Simulation summary

Within r2SCAN meta-GGA, the (110) face of Zr5Te4 in I4/m, No. 87 (terminated by Te over Zr) is found to have an outward displacement of the outermost Te atoms relative to the slab centre of 0.01 angstrom.
Within r2SCAN meta-GGA, the (010) face of ScMg3Au2 in Pmc21, No. 26 (terminated by Mg over Au) is found to have an outward displacement of the outermost Mg atoms relative to the slab centre of -0.27 angstrom.
The (100) face of CaMg2Rh in Pnma, No. 62 (terminated by 2 Mg over Rh) was studied in r2SCAN meta-GGA, where its outward displacement of the outermost Mg atoms relative to the slab centre equals -0.01 angstrom.
The (10-10) surface of CaP in P-62m (ending in Ca over 2 P, Ca and Ca2P2) was studied in r2SCAN meta-GGA, where its outward displacement of the outermost Ca atoms relative to the slab centre equals -0.20 angstrom.
The (011) face of Ba3Sr4O7 in Immm, No. 71 (terminated by a half-occupied layer of O over Sr, O, Sr, O and Ba) was studied in r2SCAN meta-GGA, where its outward displacement of the outermost O atoms relative to the slab centre equals -0.19 angstrom.
The (001) face of barium selenate in Pnma, No. 62 (terminated by O over O and Ba) was studied in r2SCAN meta-GGA, where its outward displacement of the outermost O atoms relative to the slab centre equals -0.05 angstrom.
The (0001) face of breithauptite (nickel monoantimonide) in P63/mmc, No. 194 (terminated by a half-occupied layer of Sb over Ni) was studied in r2SCAN meta-GGA, where its outward displacement of the outermost Sb atoms relative to the slab centre equals -0.03 angstrom.
The (001) face of ordered Mg0.5Cd0.25Zn0.25Se in I-42m, No. 121 (terminated by a half-occupied layer of Mg over 2 Se) was studied in r2SCAN+rVV10, where its outward displacement of the outermost Mg atoms relative to the slab centre equals -2.27 angstrom.